Simulation summary

hydroxylated α-Al₂O₃(0001) termination with 15.3 μ-OH/nm², Al atom (in AlCl; bonded to Cl, and to 3 O of the surface) of the adsorbed product of the step O-H* + O-AlMeCl* → (O)2AlCl* + CH4 (earlier: AlMe2Cl monomer binds at O-H and loses Me as CH4), at a coverage of 0.73/nm²
functional: HSE06 ΔSCF on r²SCAN+rVV10 geometries
remark: not checked against measurements; the product may have lower forms
Al 2p3/2 core-electron binding energy shift (ΔCEBE) relative to Al attached to 2 C and Cl in an isolated (CH3)2AlCl molecule: -2.46 eV